Simulation summary

formula; system; theory; remark; result
amorphous HfO2 with 6.7 OH per nm²; "tetrakis(dimethylamido)hafnium adsorbed on a full inhibitor layer of (dimethylamino)dimethyl(3,3,3-trifluoropropyl)silane (bound by SiMe2(C2H4CF3)(NMe2) + H* → SiC5H10F3* + C2H7N; 1.7 per nm²), 1.19 nm² cell"; transition-state theory on ωB97M-V//r2SCAN+rVV10; "not checked against measurements; one patch of a glass that a learned potential made; with estimated vibrations"; "k_B T² d ln k_des/dT for molecular desorption at 250 °C 0.79 eV; lg(k_des/s⁻¹), molecular desorption, T = 150 °C 9.7; lg(k_des/s⁻¹), molecular desorption, T = 250 °C 11.5; lg(k_des/s⁻¹), molecular desorption, T = 350 °C 12.7"
hydroxylated (0001) face of hexagonal La₂O₃ at an areal OH density of 10.0 nm⁻²; "reaction HfCl4 → HfCl3* + Cl* at a full inhibitor layer of aniline (bound by aniline + OH* → C6H6N* + H2O; 3.3 per nm²), less one molecule per cell,, supercell area of 1.20 nm²"; HSE06-D3(BJ)//r2SCAN+rVV10; "not checked against measurements; from a constrained structure, not a true saddle; the inhibitors move aside, over an unknown barrier; the slab has a lower form; the surface has many forms, and lower ones may exist"; "E_TS − E(separated reactants) -1.58 eV; E_a from the adsorbed state 0.38 eV; increase in TS energy caused by the inhibitor, relative to the uninhibited surface, each at its best site 1.98 eV"
bare TiN(100); "reaction C7H5O2* → C7H5O* + O* at a full inhibitor layer of benzoic acid (bound by PhCOOH → C7H5O2* + ½ H2; 5.6 per nm²), 1.78 nm² cell"; r2SCAN+rVV10; "this method missed its lab check on layers' densities and losses; the products may lie far above their lowest places"; reaction energy to the adsorbed products 2.36 eV
bare tungsten(110); "reaction Zr(NMe2)4 → C8H23N4Zr* + H* (by C-H scission; Zr(NMe2)4 = tetrakis(dimethylamido)zirconium) at a full inhibitor layer of aniline (bound by aniline → C6H6N* + ½ H2; 2.7 per nm²), less one molecule per cell,, supercell area of 1.48 nm²"; optB88-vdW//r2SCAN+rVV10; "not checked against measurements; its electronic state is in doubt"; E_a from the adsorbed state 0.72 eV
α-cristobalite SiO₂(101) slab terminated with OCH₃ at 4.9 groups/nm²; reaction C-H* + RuO4 → C-(RuO4·H)*, at a gas pressure of 10 Pa, in a 1.63 nm² simulation cell; transition-state theory on rev-vdW-DF2//r2SCAN+rVV10; this method missed its lab check on sticking probabilities; "log10(net TOF / s⁻¹) at 150 °C, without competing reactions -6.6; log10(net TOF / s⁻¹) at 250 °C, without competing reactions -5.5; log10(net TOF / s⁻¹) at 350 °C, without competing reactions -4.7; log10(net TOF / s⁻¹) at 450 °C, without competing reactions -5.1"
dimerized (100) face of Si₀.₅Ge₀.₅ (2×1 reconstruction, every dimer atom singly H-terminated); reaction Ge-H* + MoOCl4 → Ge-Cl* + MoHOCl3, supercell area of 1.22 nm²; rev-vdW-DF2//r2SCAN+rVV10; "r2SCAN+rVV10 missed its lab check on barriers; one random arrangement of the alloy"; E_TS − E(separated reactants) -0.07 eV
a-TiO₂:OH (4.1 per nm²) with O-Ru(cymene)(chd·H)* from the O-H* + Ru(cymene)(chd) step; reaction Ru(cymene)(chd·H)* + H2 → RuH(cymene)(chd·H)* + H* (with that H on an atom that held the fragment, and then RuC16H24 leaves to the gas), at a gas pressure of 10 Pa, in a 1.46 nm² simulation cell; transition-state theory on r2SCAN+rVV10; "not checked against measurements; a lower path may exist; one patch of a glass that a learned potential made"; "log10 of the frequency factor for reaction of the adsorbed molecule in s⁻¹ at 250 °C 11.3; log10 of the forward rate constant from the adsorbed state (s⁻¹) at 250 °C -0.2"
bare copper(111); "reaction C4H11O3Si* → C4H9* + H2O3Si* at a full inhibitor layer of butyltrihydroxysilane (bound by Si(nBu)(OH)3 → SiC4H11O3* + ½ H2; 5.4 per nm²), supercell area of 1.48 nm²"; RPBE//r2SCAN+rVV10; "r2SCAN+rVV10 missed its lab check on layers' densities and losses; the reference surface relaxed to a lower form"; barrier height 2.75 eV
bare molybdenum(110); "reaction [C5H4N]* + MoF6 → F* + [C5H4N]MoF5* at a full inhibitor layer of pyridine (bound by pyridine → C5H4N* + ½ H2; 4.6 per nm²), supercell area of 1.54 nm²"; rev-vdW-DF2//r2SCAN+rVV10; "not checked against measurements; from a constrained structure, not a true saddle; the adsorbed precursor is ionized, so this holds only at about one per cell"; E_a from the adsorbed state 1.79 eV
amorphous Al₂O₃ at 7.2 OH per nm² with surface O-MoO₂Br* formed via O-H* + MoO₂Br₂ → O-MoO₂Br* + HBr; reaction MoO2Br* + H2 → MoHO2* + HBr, at a gas pressure of 10 Pa, in a 1.11 nm² simulation cell; transition-state theory on ωB97M-V//r2SCAN+rVV10; "not checked against measurements; one patch of a glass that a learned potential made; the slab has a lower form"; "Arrhenius E_a of the reaction from the adsorbed state at 250 °C 1.78 eV; log10 of the forward rate constant from the adsorbed state (s⁻¹) at 250 °C -6.5; lg(k_rev/s⁻¹), T = 250 °C 4.2; E_a,des of the gaseous product at 250 °C (Arrhenius) 0.23 eV; log10 of the first-order rate constant for desorption of the gaseous product in s⁻¹ at 250 °C 12.0; log10 of the reaction probability at 250 °C -19.3"
bare ruthenium(0001); "reaction Ru(tmm)(CO)3 → Ru(tmm)(CO)2* + CO* (Ru(tmm)(CO)3 = tricarbonyl(trimethylenemethane)ruthenium) at a full inhibitor layer of pinacolborane (bound by HBpin → BC6H12O2* + ½ H2; 2.5 per nm²), at a gas pressure of 10 Pa, in a 1.57 nm² simulation cell"; transition-state theory on optB88-vdW//r2SCAN+rVV10; "not checked against measurements; from a constrained structure, not a true saddle; the final products' energy is unknown; the inhibitors move aside, over an unknown barrier; the top may be a constrained point on the way into the layer; with estimated vibrations"; "log10(net TOF / s⁻¹) at 150 °C, without competing reactions -39.0; log10(net TOF / s⁻¹) at 250 °C, without competing reactions -31.7; log10(net TOF / s⁻¹) at 350 °C, without competing reactions -26.7"
amorphous Si₃N₄ with surface densities of 4.3 NH₂ and 4.3 NH per nm²; tris(methylcyclopentadienyl)yttrium adsorbed, supercell area of 1.16 nm²; r2SCAN+rVV10; "one patch of a glass that a learned potential made; the reference surface relaxed to a lower form; the slab has a lower form"; "shift in the slab cell's dipole moment caused by adsorption (positive end towards vacuum counted as positive) -0.45 e Å; zero-point correction to the adsorption energy, ΔE_ZPE 0.06 eV; entropy of adsorption in the harmonic approximation at 250 °C and 1 bar -220 J/(mol K)"
bare C54-TiSi2(001); "reaction Hf(MeCp)2Me2 → C14H19Hf* + H* (by C-H scission; Hf(MeCp)2Me2 = dimethylbis(methylcyclopentadienyl)hafnium), 1.57 nm² cell, gas at 10 Pa"; transition-state theory on r2SCAN+rVV10; "this method missed its lab check on sticking probabilities; assumes that the H is carried off; includes a rearrangement of the surface; other bonds change too; the slab has a lower form"; "log10(net TOF / s⁻¹) at 150 °C, without competing reactions 2.4; log10(net TOF / s⁻¹) at 250 °C, without competing reactions 3.8; log10(net TOF / s⁻¹) at 350 °C, without competing reactions 3.9; log10(net TOF / s⁻¹) at 450 °C, without competing reactions 3.4"
Ge(100)-(2×1), with one H on each dimer atom; reaction Si2H6 → SiH2(SiH3)* + H*, 1.28 nm² cell, gas at 10 Pa; transition-state theory on r2SCAN+rVV10; "this method missed its lab check on sticking probabilities; with estimated vibrations"; "log10 of the frequency factor for reaction of the adsorbed molecule in s⁻¹ at 250 °C 13.1; log10 of the forward rate constant from the adsorbed state (s⁻¹) at 250 °C -5.4"
w-CoO(0001) with a bridging OH density of 5.7 × 10¹⁴ cm⁻² (Co native oxide model); "reaction Ru(cymene)(chd) → C16H21Ru* + H* (by C-H scission, and then H2O leaves to the gas, taking the surface's OH with it; Ru(cymene)(chd) = (1,3-cyclohexadiene)(p-cymene)ruthenium), at a gas pressure of 10 Pa, in a 1.40 nm² simulation cell"; transition-state theory on HSE06-D3(BJ)//r2SCAN+rVV10; "r2SCAN+rVV10 missed its lab check on sticking probabilities; a lower path may exist; an upper limit; with estimated vibrations"; "log10(net TOF / s⁻¹) at 150 °C, without competing reactions -6.1; log10(net TOF / s⁻¹) at 250 °C, without competing reactions -4.7; log10(net TOF / s⁻¹) at 350 °C, without competing reactions -3.9; log10(net TOF / s⁻¹) at 450 °C, without competing reactions -3.6"
bare cubic TaN(100), distorted; butanal adsorbed, 1.54 nm² cell; r2SCAN+rVV10; "a bond of the adsorbed molecule is much longer than in the gas; its electronic state is in doubt; the ideal slab's distortion is peculiar to this cell"; "shift in the slab cell's dipole moment caused by adsorption (positive end towards vacuum counted as positive) 0.02 e Å; work-function shift on adsorption -0.05 eV; zero-point correction to the adsorption energy, ΔE_ZPE 0.02 eV; entropy of adsorption in the harmonic approximation at 250 °C and 1 bar -215 J/(mol K)"
disordered RuO2 layer on Ru(0001), with 3.8 OH per nm² (a model of ruthenium's native oxide); "MoCl5 adsorbed on a full inhibitor layer of butanethiol (bound by BuSH + OH* → C4H9S* + H2O; 3.8 per nm²), 1.57 nm² cell"; r2SCAN+rVV10; "not checked against measurements; one patch of a glass that a learned potential made; the adsorbed precursor is ionized, so this holds only at about one per cell"; ΔE_ads for the molecularly adsorbed state (negative = stable) -1.31 eV
GaN(0001) with every outermost Ga atom capped, 75% by OH and 25% by H₂O; reaction O-H* + MoO2Cl2 → O-MoOCl2(OH)*, supercell area of 1.05 nm²; ωB97M-V//r2SCAN+rVV10; "r2SCAN+rVV10 missed its lab check on barriers; other bonds change too; the polar slab has an unscreened field; the slab has a lower form"; E_TS − E(separated reactants) -0.59 eV
Cl-terminated Si(100)-(2×1), one Cl per surface dimer atom; reaction MoCl5 → MoCl4(Cl)* + Cl* (in which the surface's Si-Cl bond parts, with what it took from the surface in brackets), at a gas pressure of 10 Pa, in a 1.18 nm² simulation cell; transition-state theory on optB88-vdW//r2SCAN+rVV10; "r2SCAN+rVV10 missed its lab check on sticking probabilities; the product can fall back, so it assumes a further step that takes 1 s"; "log10(net TOF / s⁻¹) at 150 °C, without competing reactions -8.3; log10(net TOF / s⁻¹) at 250 °C, without competing reactions -9.2; log10(net TOF / s⁻¹) at 350 °C, without competing reactions -9.7; log10(net TOF / s⁻¹) at 450 °C, without competing reactions -10.1"
hydroxylated monoclinic ZrO2(-111), with 4.5 bridging OH per nm², carrying the product of Ru(chd)(CO)3 → Ru(chd)(CO)2* + CO; H2 adsorbed, 1.33 nm² cell; r2SCAN+rVV10; -; "shift in the slab cell's dipole moment caused by adsorption (positive end towards vacuum counted as positive) 0.02 e Å; zero-point correction to the adsorption energy, ΔE_ZPE 0.07 eV; entropy of adsorption in the harmonic approximation at 250 °C and 1 bar -80 J/(mol K)"
bare platinum(111); "H2 adsorbed on a full inhibitor layer of butanethiol (bound by BuSH → C4H9S* + ½ H2; 5.4 per nm²), supercell area of 1.67 nm²"; transition-state theory on rev-vdW-DF2//r2SCAN+rVV10; "r2SCAN+rVV10 missed its lab check on layers' densities and losses; the reference surface relaxed to a lower form"; "lg(k_des/s⁻¹), molecular desorption, T = 150 °C 11.4; lg(k_des/s⁻¹), molecular desorption, T = 250 °C 11.3; lg(k_des/s⁻¹), molecular desorption, T = 350 °C 11.3; lg(k_des/s⁻¹), molecular desorption, T = 450 °C 11.2"
bare iridium(111); inhibitor layer of (dimethylamino)trimethylsilane (bound by SiMe3(NMe2) → SiC5H14N* + ½ H2), 1.59 nm² periodic slab, molecular surface concentration 0.6 nm⁻²; r2SCAN+rVV10; -; Φ 4.56 eV
CoSi₂(111) (bare, Si-Co-Si termination); "reaction HfCl4 → HfCl3* + Cl* at a full inhibitor layer of aniline (bound by aniline → C6H6N* + H*; 3.6 per nm²), less one molecule per cell,, at a gas pressure of 10 Pa, in a 1.10 nm² simulation cell"; transition-state theory on rev-vdW-DF2//r2SCAN+rVV10; "not checked against measurements; an unconfirmed saddle; the product can fall back, so it assumes a further step that takes 1 s; with estimated vibrations"; "log10(net TOF / s⁻¹) at 150 °C, without competing reactions -1.5; log10(net TOF / s⁻¹) at 250 °C, without competing reactions -3.7; log10(net TOF / s⁻¹) at 350 °C, without competing reactions -5.2"